Simulation summary

compound; space group; system; theory; remark; result
Hf2Ta2NbC5; I4/mmm; (110) surface, 9.0 Å film; optB88-vdW; -; electronic DOS in a window of about ±0.2 eV centered on the Fermi energy 0.213 states/eV per atom
Pd2Ni; Immm; (001) surface, 12.2 Å film; DFT-HSE06; -; "electronic DOS in a window of about ±0.2 eV centered on the Fermi energy 0.330 states/eV per atom; near-E_F spin polarization -36.80 %"
Co2Ni2GeSi3; Fmm2; (110) surface, 8.8 Å film; DFT-r2SCAN; -; "electronic DOS in a window of about ±0.2 eV centered on the Fermi energy 0.438 states/eV per atom; largest atomic spin magnetic moment 0.923 μ_B"
CsGaP; Immm; -; DFT-PBEsol; -; "electronic DOS in a window of about ±0.2 eV centered on the Fermi energy 0.286 states/eV per atom; G_VRH 13.69 GPa; E_VRH 34.28 GPa; Poisson's ratio ν_H in the Hill approximation 0.252; isotropic aggregate V_P 3.174 km/s; speed of sound (shear waves, polycrystal) 1.828 km/s"
AuAg; Pmma; (100) surface, 11.9 Å film; rev-vdW-DF2; -; electronic DOS in a window of about ±0.2 eV centered on the Fermi energy 0.301 states/eV per atom
LaRhAsF; P4/nmm; -; rVV10; doubtful: the average over energy may be far from the value at the Fermi level itself, and can even change the other way; electronic DOS in a window of about ±0.2 eV centered on the Fermi energy 0.464 states/eV per atom
TiVAl2; P4/mmm; (110) surface, 3.8 Å film; DFT-r2SCAN; -; "electronic DOS in a window of about ±0.2 eV centered on the Fermi energy 0.475 states/eV per atom; near-E_F spin polarization -10.34 %; largest atomic spin magnetic moment 0.836 μ_B"
Pd4Cu3Ga2; -; thin (10-10)-oriented layer, about 7 Å thick (on the ordered crystal's own axes), with Zn for the outermost Cu; HISS; doubtful; electronic DOS in a window of about ±0.2 eV centered on the Fermi energy 0.284 states/eV per atom